First-principles data

CCrTiV (space group P4/nmm)
functional: r2SCAN meta-GGA
volume: 11.8 Å³ per atom

Ga2MoO5 (space group P2/c)
functional: r2SCAN meta-GGA
volume: 10.6 Å³ per atom

In2NiTe4 (space group R-3m)
functional: r2SCAN+rVV10
volume: 31.4 Å³ per atom

C6F36P2Sr (space group R-3)
functional: r2SCAN+rVV10
volume: 13.2 Å³ per atom